Computed values

1. NaCuGe [I4/mmm]: r²SCAN volume 19.3 Å³/atom
2. SrGaP [Pnma]: r²SCAN formation energy -0.95 eV/atom
3. MgCd2Se3 [Imm2], (100) surface: r²SCAN surface energy 0.43 J/m2
4. β-iron monoboride (210) surface [Pnma]: r²SCAN work function 5.03 eV; vs experiment: FeB (Pnma): work function = 3.6 eV
5. K<sub>2</sub>Cr<sub>3</sub>Te<sub>6</sub> (131) surface [C2/m]: r2SCAN+rVV10 work function 4.50 eV
6. K<sub>2</sub>PdO<sub>2</sub> [Immm]: PBEsol, with HSE06's band energies (remark: not converged) electron mobility from full matrix elements, along the best axis 3 cm²/(V s)
7. wurtzite-derived zinc silicon nitride, temperature: 300, mass of: Zn, mass: 24.0: Boltzmann equation in the hybrid HSE06, with Zn's mass set to 24 mean lattice thermal conductivity at 300 K by the Boltzmann equation in HSE06, with one element's mass changed 81.24 W/(m K), lattice thermal conductivity in its best direction at 300 K by the Boltzmann equation in HSE06, with one element's mass changed 88.52 W/(m K), lattice thermal conductivity in its worst direction at 300 K by the Boltzmann equation in HSE06, with one element's mass changed 76.11 W/(m K), ratio of the best direction's lattice thermal conductivity to the worst's at 300 K by the Boltzmann equation in HSE06, with one element's mass changed 1.16, mean lattice thermal conductivity with one isotope of each element at 300 K by the Boltzmann equation in HSE06, with one element's mass changed 83.50 W/(m K), mean width of the phonons, as a share of their frequency, at 300 K by the Boltzmann equation in HSE06, with one element's mass changed 0.48 %
8. TiV<sub>4</sub>W [F-43m]: r²SCAN volume 14.3 Å³/atom
9. Ta4N5 [I4/m], compare: mixture: BEEF-vdW against the same mixture relaxed again energy in BEEF-vdW above the mixture of its competing phases 41 meV per atom
10. alpha-silver gallium oxide [R-3m]: r²SCAN formation energy -1.42 eV/atom
11. Zr<sub>4</sub>TlC<sub>3</sub> [R-3m]: r²SCAN net magnetic moment 0.00 μB/atom
12. Ge<sub>3</sub>Te<sub>4</sub> [R-3m]: r²SCAN volume 28.1 Å³/atom
13. Fe5C2 [C2/c]: r²SCAN net magnetic moment 1.62 μB/atom
14. strontium gallium tantalate [I4/m], temperature: 300: HSE lattice thermal conductivity along c at 300 K by the Boltzmann equation in HSE06 4.66 W/(m K)
15. LuGaO<sub>3</sub> [P6<sub>3</sub>cm]: r²SCAN largest coupling of a longitudinal thickness vibration 0.0 %, largest longitudinal piezoelectric strain coefficient 0.5 pC/N, largest longitudinal piezoelectric stress coefficient 0.11 C/m², largest transverse coefficient e31,f of a clamped film 0.12 C/m², largest longitudinal piezoelectric voltage coefficient 4.6 mV m/N, largest harvesting figure e31,f²/ε 0.1 GPa
16. Al<sub>2</sub>Si<sub>2</sub>O<sub>7</sub> [C2/c]: HSE computed band gap 7.25 eV